Y₄NiIn in F4̄3m
functional: r²SCAN
unscreened Drude plasma energy: 1.50 eV
first (lowest) plasmon energy: 12.39 eV
opaque-surface solar absorptance α_sol: 45 %
visible light transmission (VLT) through a 10 nm film: 21 %
average interband ε₂ between 800 and 2500 nm: 34